Computed values

According to hybrid DFT (HSE06), Si on Hf's site near the interface of monoclinic HfO2(001) on amorphous SiO2 (interface 1 + 1.3 Å into m-HfO2, 7 oxygen neighbours) (remark: one site in one model; a metastable level; involves a charge at which the stack's own anions bond to each other; this method missed its lab check) has a CTL (+2/+1) relative to the m-HfO2 VBM of 1.45 eV, an ε(+2/+1) below the conduction band minimum of monoclinic HfO2 of 4.23 eV, a (+2/+1) charge transition level above the VBM of amorphous SiO2 of 2.00 eV and an E_C − E_t (+2/+1, a-SiO2) of 5.48 eV.